Calculated properties

reconstructed m-HfO2(001) (initially bare) with 0.9 per nm² of O→2 Br substitutions, recoil ejection of Hf from the surface, kick along the outward normal to the Hf atom, which has 5 Hf-O and 1 Hf-Br bonds to the surface and lies 1.92 Å below the highest atom, 1.06 nm² cell at 0 K, one trajectory after a recoil of 14.96 eV, the departing fragment being the kicked atoms with any ligands that hung on them, less any that have broken away
functional: r2SCAN molecular dynamics
remark: may be off, as the trajectory didn't conserve energy well
magnetic moment within the departing fragment's atomic spheres (at 132.54 fs): 0.00 μB
magnetic moment within the departing fragment's atomic spheres (at 175.61 fs): 0.00 μB
magnetic moment within the departing fragment's atomic spheres (at 230.59 fs): 0.00 μB
magnetic moment within the departing fragment's atomic spheres (at 283.27 fs): 0.00 μB
magnetic moment within the departing fragment's atomic spheres (at 346.27 fs): 0.00 μB